DFT results

Q: What does PBEsol give for the band of the antisymmetric C-H stretch of CH3 bonded to Si (6 modes per cell) at the reacting site before the step O-SiMe3* + ZrCl4 → O-ZrCl3* + SiMe3Cl (earlier: SiMe3(NMe2) binds at O-H and loses NMe2 as HNMe2) on α-cristobalite SiO2(101) with 4.9 single silanols per nm² (1.6 nm² cell) (remark: not checked against measurements)?
A: The out-of-plane IR intensity per cell is 7.8 km/mol.

Task: estimate the rev-vdW-DF2 result for the band of the symmetric C-H stretch of CH2 bonded to C and Ir (mixed with the antisymmetric C-H stretch of CH3 bonded to C; one mode per cell) at the reacting site after the step ZnEt2 → ZnEt* + Et* on clean Ir(111) surface (simulation cell of 1.0 nm²) (remark: not checked against measurements; the product may have lower forms).
Answer: out-of-plane IR intensity per cell 3.7 km/mol

Task: estimate the rev-vdW-DF2 result for the band of the bend of CH bonded to C and Si (the higher in wavenumber of 2 such; one mode per cell) at the reacting site after the step C2H2(g) → C2H2* (at the two atoms of one dimer (bare Si and bare Si)) on otherwise H-covered Si(001)-2×1 (2.4 nm² cell) (remark: not checked against measurements; the product may have lower forms).
Answer: out-of-plane IR intensity per cell 0.0 km/mol

Task: estimate the PBEsol result for the band of the in-plane vibration of H bonded to three Ru (the lower in wavenumber of 2 such; 2 modes per cell) at the reacting site after the step H2 → H* + H* (H2 dissociates at a bond to H) on Ru(0001), with a quarter layer of O in hcp hollows (2×2) (simulation cell of 1.0 nm²) (remark: not checked against measurements; the product may have lower forms).
Answer: out-of-plane IR intensity per cell 0.6 km/mol

Q: What does rev-vdW-DF2 give for the band of the Ge-H stretch of GeH bonded to Ge and two Si (one mode per cell) at the reacting site after the step O-H* + Hf(NMe2)4 → O-Hf(NMe2)3* + HNMe2 on Si0.5Ge0.5(100) with OH at each dimer's Si site and H at its Ge site, arranged on alternate sides of the dimer row (simulation cell of 1.2 nm²) (remark: not checked against measurements; one random arrangement of the alloy; the product may have lower forms)?
A: The out-of-plane IR intensity per cell is 31 km/mol.

Q: What does rev-vdW-DF2 give for the band of the bend of OH bonded to two Zn (mixed with the bend of OH bonded to Ga; the higher in wavenumber of 2 such; one mode per cell) at the reacting site after the step O-H* + AlMe3 → O-AlMe2* + CH4 on amorphous InGaZnO4 with 6.9 OH per nm² (1.2 nm² cell) (remark: not checked against measurements; one small patch, and a learned potential made the glass; the product may have lower forms)?
A: The out-of-plane IR intensity per cell is 0.1 km/mol.

Q: What does PBEsol give for the band of the bend of OH bonded to three Al (the higher in wavenumber of 2 such; one mode per cell) at the reacting site after the step O-SiMe3* + Al2Me6 → O-Al2Me5* + SiMe4 (earlier: SiMe3(NMe2) binds at O-H and loses NMe2 as HNMe2) on hydroxylated α-Al2O3(0001) slab bearing 15.3 bridging OH per square nanometer of surface (simulation cell of 1.4 nm²) (remark: not checked against measurements; the product may have lower forms)?
A: The out-of-plane IR intensity per cell is 23 km/mol.

Task: estimate the PBEsol result for the band of the Si-N stretch of NH bonded to Ru and Si (one mode per cell) at the reacting site after the step N-H* + Ru(EtCp)(dmpd) → N-Ru(EtCp)* + Hdmpd (dmpd = 2,4-dimethylpentadienyl) on β-Si3N4(0001) functionalized with NH2 at 6.0/nm² and NH at 6.0/nm² (simulation cell of 1.5 nm²) (remark: not checked against measurements; the product may have lower forms).
Answer: out-of-plane IR intensity per cell 34 km/mol

Q: What does r2SCAN+rVV10 give for the band of the Al-Cl stretch of Cl bonded to Al and Mo (3 modes per cell) at the reacting site after the step MoOCl4 → MoOCl3* + Cl* on bare Al(111) (1.1 nm² cell) (remark: not checked against measurements; the product may have lower forms)?
A: The out-of-plane IR intensity per cell is 13 km/mol.

Q: What does PBEsol give for the band of the Zn-S stretch of SH bonded to Hf and Zn (mixed with the antisymmetric Hf-Cl stretch of Cl bonded to Hf; 2 modes per cell) at the reacting site after the step S-H* + HfCl4 → S-HfCl3* + HCl on ZnS(110) (B3 structure) with a partially dissociated H2S layer (1:1 with surface Zn, one-third present as SH + H) (simulation cell of 1.2 nm²) (remark: not checked against measurements; the product may have lower forms)?
A: The out-of-plane IR intensity per cell is 16 km/mol.

Task: estimate the r2SCAN+rVV10 result for the band of the up-and-down vibration of H bonded to three Mo (mixed with the in-plane vibration of H bonded to three Mo; one mode per cell) at the reacting site after the step N2H4 → NHNH2* + H* (N2H4 dissociates at a bond to H) on clean Mo(110) surface (simulation cell of 1.1 nm²) (remark: not checked against measurements; the product may have lower forms).
Answer: out-of-plane IR intensity per cell 0.7 km/mol

Q: What does r2SCAN+rVV10 give for the band of the symmetric N-C stretch of CH3 bonded to N (one mode per cell) at the reacting site before the step NMe2* + H* → HNMe2 (earlier: HNMe2 dissociates at a bond to H) on clean Rh(111) surface (simulation cell of 1.0 nm²) (remark: not checked against measurements)?
A: The out-of-plane IR intensity per cell is 5.4 km/mol.

Q: What does PBEsol give for the band of the bend of SiH bonded to two Ge and Si (2 modes per cell) at the reacting site after the step SiH3CH3(g) → SiH2CH3* + H* (at the two atoms of one dimer (bare Si and bare Si)) on clean Si0.25Ge0.75(001)-2×1 (2.5 nm² cell) (remark: not checked against measurements; the product may have lower forms; rough, from few k-points)?
A: The IR intensity per cell summed over both in-plane directions is 560 km/mol.

Q: What does PBEsol give for the band of the bend of OH bonded to two Hf (the highest in wavenumber of 4 such; one mode per cell) at the reacting site after the step O-H* + MoO2Cl2 → O-MoO2Cl* + HCl on hydroxylated (001) surface of monoclinic HfO2 with 7.6 bridging OH groups per nm² (simulation cell of 1.1 nm²) (remark: not checked against measurements; the product may have lower forms; rough, from few k-points)?
A: The IR intensity per cell summed over both in-plane directions is 140 km/mol.

Task: estimate the HSE06-D3(BJ) result for the band of the O-H stretch of weakly hydrogen-bonded OH bonded to Al (one mode per cell) at the reacting site after the step O-H* + HfCl4 → O-HfCl3* + HCl on AlN(10-10) surface with each top-layer Al capped by one OH and each top-layer N by one H (simulation cell of 0.9 nm²) (remark: not checked against measurements; this method's intensities are noisy here, and weak ones by twofold or more; the product may have lower forms).
Answer: out-of-plane IR intensity per cell 8.5 km/mol

Task: estimate the PBEsol result for the band of the bend of OH bonded to Hf and Zr (mixed with the bend of OH bonded to Zr; the 3rd highest in wavenumber of 3 such; one mode per cell) at the reacting site after the step O-HfCl3* + H2O → O-HfCl2(OH)* + HCl (earlier: HfCl4 binds at O-H and loses Cl as HCl) on hydroxylated (-111) surface of monoclinic ZrO2 with 4.5 bridging OH groups per nm² (simulation cell of 1.3 nm²) (remark: not checked against measurements; the product may have lower forms).
Answer: out-of-plane IR intensity per cell 0.1 km/mol